Calculated properties

crystal	system	functional	remark	electronic density of states D(EF) in cation layer 7 [per eV per cation]	electronic density of states D(EF) in cation layer 8 [per eV per cation]	electronic density of states D(EF) in cation layer 9 [per eV per cation]	electronic density of states D(EF) in cation layer 10 [per eV per cation]	electronic density of states D(EF) in cation layer 11 [per eV per cation]	electronic density of states D(EF) in cation layer 12 [per eV per cation]
shorted BaTiO3-based FeCAP (P4mm phase, (001) orientation) with Pt(001) electrodes	17 cation planes thick, ending in TiO2, fcc Pt strained to fit the film, abrupt single-domain model, with Nb in place of all the outermost cations at its top interface, polarized toward the top interface, planes counted from the interface that the polarization points away from	r2SCAN+rVV10	not checked against measurements	1.2e-05	1.5e-07	1.9e-06	3.5e-08	2.2e-05	5.1e-07